{"compound": "wurtzite AlN", "space_group": "P63mc", "system": "Sc on Al's site next to a vacancy of N, charge +2, spin 1/2, about Cs symmetry, nucleus: Al with 4 N at 1.88 to 1.93 Å, 5.36 Å from the atom with the most spin, mean of 2 alike", "method": "DFT-HSE06", "remark": "rough, as it's sensitive to the k-mesh; the isotropic part lacks core polarization", "isotropic hyperfine parameter a for ²⁷Al [MHz]": 12.2, "²⁷Al dipolar hyperfine coupling b (A∥ = a_iso + 2b) [MHz]": 0.70}